formula  space group  system  theory  remark  result
AlN  -  nearest-neighbor Si_Al–Zn_Al pair, charge state 0, C1 symmetry  PBEsol at r2SCAN's lattice  -  average distance between the defect Si atom and 4 neighboring N atoms 1.775 Å
wurtzite GaN  P63mc  Al on Ga's site next to Si on Ga's site, charge +1, Cs symmetry  HSE06 at r2SCAN's lattice  further local modes may be missing  average distance between the defect Si atom and 4 neighboring N atoms 1.784 Å; average distance between the defect Al atom and 4 neighboring N atoms 1.907 Å